First-principles data

Calculations on neutral interstitial Sc in trigonal Ga2InScO6 (P-3m1) (30-site supercell) with GGA-PBE (remark: doubtful) yield a total spin moment m_s of the cell of 0.128 Bohr magnetons and a largest atomic spin magnetic moment of 0.028 Bohr magnetons.
Calculations on a neutral Bi-on-Co antisite in ZrCoBi (F-43m) (24-atom cell) with r²SCAN (remark: doubtful: the moment doesn't fit the electron count, so bands are partly filled on this k-mesh) yield a total spin moment m_s of the cell of 1.378 Bohr magnetons and a largest atomic spin magnetic moment of 0.172 Bohr magnetons.
Calculations on the neutral Ge vacancy in tetragonal GeO2 (P43212) (24-site supercell) with PBEsol+D3 yield a total spin moment m_s of the cell of 4 Bohr magnetons and a largest atomic spin magnetic moment of 0.952 Bohr magnetons.
Calculations on the neutral Ba vacancy in orthorhombic CuBaF4 (Cmc21) (24-site supercell) with r²SCAN (remark: doubtful) yield a total spin moment m_s of the cell of 0.000 Bohr magnetons and a largest atomic spin magnetic moment of 1.082 Bohr magnetons.